Rb4Li4SeSTe2 [I4mm] was studied in PBEsol, where its electron effective mass m* equals 0.26 m_e.